Simulation summary

When K3LaPu2Se6 (potassium lanthanum plutonium selenide) in C2/m, No. 12 is calculated with r2SCAN+rVV10, the volume is 30.6 Å³/atom.